First-principles data

Calculations on the recoil ejection of GeCl from the surface of Cl-covered Si0.5Ge0.5(100)(2×1) (two Cl per dimer, one on each atom) (kick 50° from the outward normal at a random open azimuth to the group GeCl as a whole, which has 2 Ge-Ge and 1 Ge-Si bonds to the surface and whose Ge lies 2.05 Å below the highest atom, 1.22 nm² cell at 0 K, one trajectory after a recoil of 8.153 eV) with r²SCAN molecular dynamics yield a restoring force on the GeCl group at t = 22.01 fs of 2.12 eV/Å, a restoring force on the GeCl group at t = 48.74 fs of 1.69 eV/Å, a restoring force on the GeCl group at t = 77.84 fs of 0.30 eV/Å, a restoring force on the GeCl group at t = 111.41 fs of 0.07 eV/Å, a restoring force on the GeCl group at t = 149.15 fs of 0.09 eV/Å and a restoring force on the GeCl group at t = 180.83 fs of -0.03 eV/Å.